Q: What does r²SCAN+rVV10 give for AlMe2Cl adsorbed on hydroxylated tetragonal SrTiO3(001), SrO-ended, with 3.3 OH that bridge two Sr and 3.3 lattice OH per nm² (adsorbed without dissociation, 0.83/nm²) (remark: not checked against measurements; partly dissociated, with a bond stretched by over 18%; the real surface's reconstruction is left out; the surface is metastable, as it has a lower form)?
A: The adsorption energy (against half a free [AlMe2Cl]2 molecule) is -2.49 eV.

Q: What does r²SCAN+rVV10 give for AlMe3 adsorbed on the bare (110) surface of InP (adsorbed without dissociation, 0.68/nm²) (remark: this method missed its lab check)?
A: The adsorption energy (against half a free Al2Me6 molecule) is -0.89 eV.

Task: estimate the rev-vdW-DF2 result for AlMe2Cl adsorbed on Ru(0001), with a full layer of H in fcc hollows (adsorbed without dissociation, 0.99/nm²) (remark: not checked against measurements).
Answer: adsorption energy (against half a free [AlMe2Cl]2 molecule) 0.14 eV

Task: estimate the BEEF-vdW on rescaled rev-vdW-DF2 geometries result for atomic hydrogen adsorbed on the aluminum-terminated (100) surface of RuAl (hydrogen coverage of 1.4 nm⁻², most stable position) (remark: the same calculation in rev-vdW-DF2 missed its lab check on pure metals).
Answer: adsorption energy (H taken from gaseous ½ H2, negative if exothermic) -0.23 eV

Task: estimate the r²SCAN+rVV10 on rescaled rev-vdW-DF2 geometries result for atomic N on the Si-terminated tetragonal WSi2(112) surface (nitrogen coverage of 1.2 nm⁻², most stable position) (remark: the same calculation in rev-vdW-DF2 missed its lab check on pure metals).
Answer: adsorption energy (N taken from gaseous NH3 minus 3/2 H2, negative if exothermic) -0.06 eV

Q: What does rev-vdW-DF2 give for atomic N on the ferromagnetic Co(0001) surface (nitrogen coverage of 2.1 nm⁻², most stable position) (remark: this method missed its lab check on pure metals)?
A: The adsorption energy (N taken from gaseous NH3 minus 3/2 H2, negative if exothermic) is 0.31 eV.

Q: What does HSE06-D3(BJ) on r²SCAN+rVV10 geometries give for one Ar atom on free-standing monolayer h-BN with a six-atom hole (one ring) whose 6 rim atoms each carry one H (remark: r2SCAN+rVV10 missed its lab check on the few such cases measured)?
A: The adsorption energy (in its physisorption well, negative if bound) is -0.092 eV.

Task: estimate the rev-vdW-DF2 result for AlCl3 adsorbed on bare Ag(111) (coverage 0.87 per nm², intact) (remark: the same calculation in r2SCAN+rVV10 missed its lab check).
Answer: adsorption energy (against half a free Al2Cl6 molecule) -0.42 eV

Task: estimate the HSE06-D3//r²SCAN+rVV10 result for AlMe2Cl adsorbed on hydroxylated monoclinic ZrO2(-111), with 4.5 bridging OH per nm² (adsorbed without dissociation, 0.75/nm²) (remark: not checked against measurements; partly dissociated, with a bond stretched by over 18%; a bond of the surface opens).
Answer: adsorption energy (against half a free [AlMe2Cl]2 molecule) -2.36 eV

Q: What does rev-vdW-DF2 give for N(ads) on the (Ni,Si)-terminated (111) face of NiSi (axes b < a < c, 1.3 N atoms/nm², most stable site) (remark: this method missed its lab check on pure metals)?
A: The adsorption energy (N taken from gaseous NH3 minus 3/2 H2, negative if exothermic) is 0.13 eV.

Q: What does rev-vdW-DF2//r²SCAN+rVV10 give for AlMe3 adsorbed on bare α-quartz SiO2(0001), closed by siloxane bridges (coverage 0.70 per nm², intact) (remark: not checked against measurements)?
A: The adsorption energy (against half a free Al2Me6 molecule) is -0.02 eV.

Task: estimate the rev-vdW-DF2 result for atomic nitrogen adsorbed on the silicon-terminated (10-12) surface of TaSi2 (nitrogen coverage of 1.0 nm⁻², most stable position) (remark: this method missed its lab check on pure metals).
Answer: adsorption energy (N taken from gaseous NH3 minus 3/2 H2, negative if exothermic) -0.56 eV

Task: estimate the BEEF-vdW on rescaled rev-vdW-DF2 geometries result for H* on W(110) (hydrogen coverage of 1.8 nm⁻², most stable position) (remark: the same calculation in rev-vdW-DF2 missed its lab check on pure metals).
Answer: adsorption energy (H taken from gaseous ½ H2, negative if exothermic) -0.60 eV

Task: estimate the RPBE-D3//r²SCAN+rVV10 result for AlMe3 adsorbed on fluorinated bixbyite In2O3(111), with 10.1 F per nm² (adsorbed without dissociation, 0.56/nm²) (remark: not checked against measurements; partly dissociated, with a bond stretched by over 18%; one of several forms of this termination; at best metastable, as a reacted form is lower in r2SCAN+rVV10).
Answer: adsorption energy (against half a free Al2Me6 molecule) -1.37 eV

Q: What does rev-vdW-DF2//r²SCAN+rVV10 give for AlMe2Cl/Si(100)-(2×1):Br with one Br on each dimer atom (adsorbed without dissociation, 0.85/nm²) (remark: not checked against measurements; at best metastable, as a reacted form is lower in r2SCAN+rVV10)?
A: The adsorption energy (against half a free [AlMe2Cl]2 molecule) is 0.24 eV.

Q: What does RPBE//r²SCAN+rVV10 give for the reaction GaH(g) → GaH* (adsorption of a growth species) on 2×2 Ga adatom structure of clean GaN(000-1) (1.05 nm² slab cell) (remark: not checked against measurements; a bond of the slab itself opens; includes a rearrangement of the surface)?
A: The adsorption energy (negative if bound) is -2.65 eV.

Q: What does ωB97M-V//r²SCAN+rVV10 give for AlCl3 on Ge(111) whose top Ge atoms each carry one H (adsorbed without dissociation, 0.80/nm²) (remark: not checked against measurements)?
A: The adsorption energy (against half a free Al2Cl6 molecule) is -0.03 eV.

Q: What does optB86b-vdW on rev-vdW-DF2 geometries give for one H2 molecule on free-standing pristine monolayer 1H-TaS2 (remark: r2SCAN+rVV10 missed its lab check on the few such cases measured; the molecule can also react with the sheet)?
A: The adsorption energy (in its physisorption well, negative if bound) is -0.069 eV.

Task: estimate the BEEF-vdW on rescaled rev-vdW-DF2 geometries result for atomic B on the Mo(110) surface (1.8 B atoms/nm², most stable site) (remark: the same calculation in rev-vdW-DF2 missed its lab check on pure metals).
Answer: adsorption energy (B taken from gaseous BH3 minus 3/2 H2, negative if exothermic) -0.76 eV

Q: What does rev-vdW-DF2 give for atomic B on the Ru/Si-terminated CsCl-type RuSi(110) surface (1.4 B atoms/nm², most stable site) (remark: this method missed its lab check on pure metals)?
A: The adsorption energy (B taken from gaseous BH3 minus 3/2 H2, negative if exothermic) is -0.10 eV.

Task: estimate the r²SCAN+rVV10 result for one H2 molecule on free-standing monolayer 1H-MoS2 with O in place of one S of the upper face (remark: r2SCAN+rVV10 missed its lab check on the few such cases measured).
Answer: adsorption energy (in its physisorption well on the upper side, negative if bound) -0.072 eV

Task: estimate the r²SCAN+rVV10 result for AlMe3 adsorbed on aminated monoclinic HfO2(001), with 3.8 bridging NH2 and 3.8 bridging OH per nm² (coverage 0.95 per nm², intact) (remark: not checked against measurements; the surface is metastable, as it has a lower form).
Answer: adsorption energy (against half a free Al2Me6 molecule) -1.06 eV

Task: estimate the RPBE//r²SCAN+rVV10 result for the reaction GaCl(g) → GaCl* (adsorption of a growth species) on H-covered GaP(001)-2×2 (one H on each dimer, 1.18 nm² cell) (remark: not checked against measurements).
Answer: adsorption energy (negative if bound) -0.06 eV

Q: What does rev-vdW-DF2 give for AlMe2Cl adsorbed on TiN(111), with a full layer of NH in the places of the next N (coverage 1.08 per nm², intact) (remark: not checked against measurements; an idealized termination; a bond of the surface opens)?
A: The adsorption energy (against half a free [AlMe2Cl]2 molecule) is -0.64 eV.

Task: estimate the RPBE-D3(0) on r²SCAN+rVV10 geometries result for one He atom on free-standing pristine monolayer 1T-PtSe2 (remark: r2SCAN+rVV10 missed its lab check on the few such cases measured).
Answer: adsorption energy (in its physisorption well, negative if bound) -0.018 eV

Task: estimate the r²SCAN+rVV10 on rescaled rev-vdW-DF2 geometries result for B* on Rh(111) (boron coverage of 1.8 nm⁻², most stable position) (remark: the same calculation in rev-vdW-DF2 missed its lab check on pure metals; the slab may have a lower magnetic state).
Answer: adsorption energy (B taken from gaseous BH3 minus 3/2 H2, negative if exothermic) -1.36 eV

Q: What does rev-vdW-DF2//r²SCAN+rVV10 give for the reaction GaCH3(g) → GaCH3* (adsorption of a growth species) on clean InN(10-10) surface (1.61 nm² slab cell) (remark: not checked against measurements)?
A: The adsorption energy (negative if bound) is -2.63 eV.

Task: estimate the r²SCAN+rVV10 result for one H2O molecule on free-standing graphene with a divacancy (remark: r2SCAN+rVV10 missed its lab check on the few such cases measured; the molecule can also react with the sheet).
Answer: adsorption energy (in its physisorption well, negative if bound) -0.181 eV

Q: What does rev-vdW-DF2 on r²SCAN+rVV10 geometries give for one CH4 molecule on free-standing monolayer h-BN with a ten-atom hole (two fused rings) whose 8 rim atoms each carry one H (the relaxed defect's two sides differ, and one is called the upper) (remark: r2SCAN+rVV10 missed its lab check on the few such cases measured)?
A: The adsorption energy (in its physisorption well on the upper side, negative if bound) is -0.150 eV and the adsorption energy (in its physisorption well on the way out below, negative if bound) is -0.150 eV.

Q: What does r²SCAN+rVV10 on rescaled rev-vdW-DF2 geometries give for atomic fluorine adsorbed on the silicon-terminated (111) surface of NiSi2 (fluorine coverage of 2.0 nm⁻², most stable position) (remark: the same calculation in rev-vdW-DF2 missed its lab check on pure metals)?
A: The adsorption energy (F taken from gaseous HF minus ½ H2, negative if exothermic) is -1.72 eV.

Task: estimate the rev-vdW-DF2//r²SCAN+rVV10 result for AlMe2Cl adsorbed on hydroxylated rutile SnO2(110), with 4.7 terminal OH and 4.7 bridging OH per nm² (adsorbed without dissociation, 0.78/nm²) (remark: not checked against measurements; depends on the slab's thickness; at best metastable, as a reacted form is lower in r2SCAN+rVV10; a bond of the surface opens).
Answer: adsorption energy (against half a free [AlMe2Cl]2 molecule) -0.95 eV

Task: estimate the rev-vdW-DF2 result for atomic N on the stepped Ir(211) surface (nitrogen coverage of 1.4 nm⁻², most stable position) (remark: this method missed its lab check on pure metals).
Answer: adsorption energy (N taken from gaseous NH3 minus 3/2 H2, negative if exothermic) 0.21 eV